Simulation summary

According to r2SCAN+rVV10, an adsorbed Ir monomer on Ru(0001) stretched biaxially by 3% has a d(ad–Ru), shortest, most stable site of 2.40 Å, an adatom height at the lowest-energy site, relative to the outermost atom of the clean surface of 1.61 Å, a q<sub>Bader</sub> at the most stable adsorption site of -0.37 e, an unsigned Hirshfeld spin moment of the adatom in its ground-state adsorption site of 0.04 μ_B and a hcp-hollow energy minus fcc-hollow energy of -0.258 eV.